Calculations on the α-cristobalite SiO2(001) surface (thickness t = 8.6 Å) with GGA-PBE yield an IP of 7.95 eV. Experiment gives SiO2 (amorphous) an ionisation energy of 9.4 eV.
With PW91, we obtain for TiMn2Sn (Ama2, #40) (remark: doubtful: it includes the strain energy of another functional's geometry) a formation energy per atom of 0.03 eV atom⁻¹.